TiZrSe2Te2 [Pm]; PBE+D3(BJ); mean atomic volume: 24.7 Å^3/atom
TaNbP2 [Pmm2]; PBEsol; density of states within about 0.2 eV of the Fermi energy: 0.108 states/eV per atom
Na2Li2SSe [R3m]; r2SCAN; heat of formation: -1.30 eV atom⁻¹
K2PtC2 [P-3m1], (11-20) in-plane biaxial strain of +1.5%; PET-OMat-S (machine-learned potential); mean atomic volume: 25.1 Å^3/atom
AlTiNbO6 [P42nm], uniaxial strain ε = +3% along [110]; PBE; computed lowest direct band-gap energy E_dir: 2.015 eV
Al2B3N4P [Imm2]; revTPSS; electron band mass: 0.50 mₑ
ReAuZn2 [P4/mmm]; PBEsol; density of states within about 0.2 eV of the Fermi energy: 0.572 states/eV per atom; average band velocity magnitude at EF: 4.472 10⁵ m/s
Li2AgVO3 [P42/mnm]; PBE+U; heat of formation: -1.71 eV atom⁻¹
Co3Pt2Ni3 [P4mm]; PBE; density of states within about 0.2 eV of the Fermi energy: 1.180 states/eV per atom; degree of spin polarisation around EF: -65.50 %; max. atomic spin moment ms: 1.830 μB
SiGe [R-3m]; HSE06@PBE; computed bandgap: 0.98 eV [lab value: Si0.5Ge0.5 (alloy, amorphous): optical gap = 1.45 eV (film, hydrogenated a-Si,Ge:H, about 50 at.% Ge, glow discharge, Tauc plot)]
CdZn3O4 [Cm]; PBE+D3 (remark: doubtful: it includes the strain energy of another functional's geometry); heat of formation: -1.31 eV atom⁻¹
PbI2, sheet, in-plane εxx = εyy = +1%; PBE+D3(BJ); CBM depth below vacuum: 3.88 eV